PBEsol predicts that Al3P2As (Pmm2, No. 25) has a directionally averaged hole effective mass (harmonic mean) of 0.408 m_0.
AM05 gives LaYAl2O6 (I-42m) a directionally averaged hole effective mass (harmonic mean) of 1.082 m_0.
PBE predicts that NaLi2CuHfSe4 (P-42m, No. 111) (remark: doubtful) has a directionally averaged hole effective mass (harmonic mean) of 1.837 m_0.
WC gives ZrO2 (Pca21) (-1% biaxial strain in the (001) plane) a directionally averaged hole effective mass (harmonic mean) of 2.037 m_0.
PBEsol predicts that BaPO3 (P2_1/c, No. 14) (uniaxially strained by +3% along [100], zero transverse strain) has a directionally averaged hole effective mass (harmonic mean) of 3.161 m_0, a strain energy E_s of 2.675 meV/atom and a uniaxial stress (tension positive) of 1.774 GPa.
PBEsol gives a 2D sheet of NbS2Br2 (remark: doubtful) a directionally averaged hole effective mass (harmonic mean) of 3.477 m_0.
RPBE predicts that a 2D sheet of ordered Mo0.5W0.5S2 (remark: doubtful) has a directionally averaged hole effective mass (harmonic mean) of 2.600 m_0.
PBE gives a sheet of Hf2ZrS6 (+1% biaxial strain in its plane) a directionally averaged hole effective mass (harmonic mean) of 0.254 m_0.